Calculated properties

transition-state theory on rev-vdW-DF2//r2SCAN+rVV10 run on amorphous SiO2 with 4.1 OH per nm², bis(ethylcyclopentadienyl)ruthenium adsorbed on a full inhibitor layer of tris(dimethylamino)(methyl)silane (bound by SiMe(NMe2)3 + H* → SiC5H15N2* + C2H7N; 1.4 per nm²), 1.45 nm² cell (remark: not checked against measurements; one patch of a glass that a learned potential made; the slab has a lower form; with estimated vibrations) finished: Arrhenius activation energy Ea,des for desorption of the intact molecule, T = 250 °C = 0.70 eV, log10 of the molecular desorption rate constant in s⁻¹ at 150 °C = 9.9, log10 of the molecular desorption rate constant in s⁻¹ at 250 °C = 11.5, log10 of the molecular desorption rate constant in s⁻¹ at 350 °C = 12.6